Calculated properties

r2SCAN predicts that AuAlSn (space group P4/nmm) has an elastic constant (C11) of 132 GPa, an elastic constant (C12) of 71.8 GPa, an elastic constant (C13) of 70.4 GPa, an elastic constant (C33) of 103 GPa, an elastic constant (C44) of 12.6 GPa and an elastic constant (C66) of 22.4 GPa.
r2SCAN predicts that tetragonal MnPd$_5$Cu$_4$ (space group P4/mmm) has an elastic constant (C11) of 188 GPa, an elastic constant (C12) of 155 GPa, an elastic constant (C13) of 155 GPa, an elastic constant (C33) of 193 GPa, an elastic constant (C44) of 101 GPa and an elastic constant (C66) of 105 GPa.